Computed values

Task: estimate the r2SCAN+rVV10 result for the reaction O-Al(OMe)2* + H2O → O-Al(OH)(OMe)* + MeOH (co-reactant's ligand exchange; following O-H* + Al(OMe)3 → O-Al(OMe)2* + MeOH; the grafted Al is bonded to one O and two OH of the surface) on hydroxylated α-Al2O3(0001), with 15.3 bridging OH per nm² (1.37 nm² cell).
Answer: calculated initial band gap E_g of the thin slab with its surface states 4.88 eV, calculated HOMO–LUMO gap of the thin slab at the TS (including surface states) 4.74 eV and calculated final-state band gap E_g of the thin slab (with surface states, without any gas-phase product) 4.84 eV

Task: estimate the HSE06-D3(BJ)//r2SCAN+rVV10 result for the reaction PH3(g) + Cl* → PH2* + HCl(g) (exchange with a surface group; the two bonds swap partners) at a surface Si atom on Si(111):Cl (A_cell = 1.15 nm²) (remark: its k-points omit Γ, so the gap may be too wide).
Answer: calculated initial band gap E_g of the thin slab with its surface states 1.61 eV, highest occupied orbital energy E_HOMO of the unreacted slab (vacuum level at zero) -6.34 eV, position of the initial slab's lowest empty electronic state relative to E_vac -4.73 eV, calculated final-state band gap E_g of the thin slab (with surface states, without any gas-phase product) 1.62 eV, position of the slab's highest filled level on the vacuum scale following the reaction and release of any volatile product -6.17 eV and vacuum-referenced LUMO level of the slab after the step and desorption of any gaseous product -4.55 eV

Task: estimate the HSE06-D3(BJ)//r2SCAN+rVV10 result for the reaction O-AlMeCl* + H2O2 → O-AlCl(OOH)* + CH4 (co-reactant's ligand exchange; following O-H* + AlMe2Cl → O-AlMeCl* + CH4; the grafted Al is bonded to one O and one OH of the surface) on (101) surface of α-cristobalite SiO2 with 4.9 Q³ silanols per nm² (A_cell = 1.63 nm²).
Answer: calculated initial band gap E_g of the thin slab with its surface states 6.39 eV, highest occupied orbital energy E_HOMO of the unreacted slab (vacuum level at zero) -7.99 eV, position of the initial slab's lowest empty electronic state relative to E_vac -1.60 eV, calculated final-state band gap E_g of the thin slab (with surface states, without any gas-phase product) 7.00 eV, position of the slab's highest filled level on the vacuum scale following the reaction and release of any volatile product -8.57 eV and vacuum-referenced LUMO level of the slab after the step and desorption of any gaseous product -1.57 eV

Task: estimate the HSE06-D3(BJ)//r2SCAN+rVV10 result for the reaction CH2CH(CH3)2* → H* + CH2C(CH3)2(g) (β-hydride elimination; the group's β H atom goes to a surface Ge atom that is two bonds from its site) at the two atoms of one dimer (Ge-CH2CH(CH3)2 and Ge-H) on otherwise clean Si(001)-2×1, with its top layer of Ge (2.36 nm² cell) (remark: its k-points omit Γ, so the gap may be too wide).
Answer: calculated initial band gap E_g of the thin slab with its surface states 1.29 eV, highest occupied orbital energy E_HOMO of the unreacted slab (vacuum level at zero) -5.34 eV, position of the initial slab's lowest empty electronic state relative to E_vac -4.05 eV and calculated HOMO–LUMO gap of the thin slab at the TS (including surface states) 1.15 eV

Q: What does HSE06-D3(BJ)//r2SCAN+rVV10 give for the etch step (*N)2(*NH)SiF + H2O(g) → (*N)(*NH)SiF(OH) + *NH (H2O breaking the Si-N back bond (to *N)) on amorphous Si3N4 terminated with 4.3 F atoms and 4.3 NH groups per nm² (Si site with initial bond lengths Si-F 1.59 Å and Si-N 1.69, 1.80, 1.84 Å, breaking the 1.84 Å bond, 1.16 nm² cell) (remark: one patch of a glass that a learned potential made; one site of one small amorphous model; the surface is metastable, as it has a lower form)?
A: The calculated energy gap E_g of the thin slab with its surface states prior to the reaction is 4.96 eV, the slab valence band maximum (VBM) including surface states, relative to vacuum, before reaction is -6.93 eV, the lowest unoccupied orbital energy of the initial slab on the absolute vacuum scale is -1.96 eV and the calculated HOMO–LUMO gap of the thin slab at the transition state, including surface states is 4.90 eV.

Q: What does HSE06-D3(BJ)//r2SCAN+rVV10 give for the etch step (*Ge)Ge(OH)3 + HF(g) → *GeH + GeF(OH)3(g) (HF breaking the last Ge-Ge back bond; once the site has reacted with 2 H2O) on (2×1)-reconstructed Ge(100) surface with each dimer atom capped by a single H (A_cell = 1.28 nm²) (remark: its k-points omit Γ, so the gap may be too wide)?
A: The calculated energy gap E_g of the thin slab with its surface states prior to the reaction is 1.86 eV, the slab valence band maximum (VBM) including surface states, relative to vacuum, before reaction is -5.09 eV, the lowest unoccupied orbital energy of the initial slab on the absolute vacuum scale is -3.23 eV and the calculated HOMO–LUMO gap of the thin slab at the transition state, including surface states is 1.85 eV.

Q: What does HSE06-D3(BJ)//r2SCAN+rVV10 give for the reaction Si2H6(g) + H* → SiH3* + SiH4(g) (exchange with a surface group; the molecule's Si atom bonds to the surface group's H atom, and the rest of the molecule stays on the surface) at a surface P atom on slab of GaP(001)-2×2 with an adlayer of H atoms (one H per dimer, 1.18 nm² cell) (remark: its k-points omit Γ, so the gap may be too wide)?
A: The calculated initial band gap E_g of the thin slab with its surface states is 2.46 eV, the highest occupied orbital energy E_HOMO of the unreacted slab (vacuum level at zero) is -5.36 eV, the position of the initial slab's lowest empty electronic state relative to E_vac is -2.90 eV, the calculated HOMO–LUMO gap of the thin slab at the TS (including surface states) is 2.24 eV, the calculated final-state band gap E_g of the thin slab (with surface states, without any gas-phase product) is 2.35 eV and the position of the slab's highest filled level on the vacuum scale following the reaction and release of any volatile product is -5.14 eV.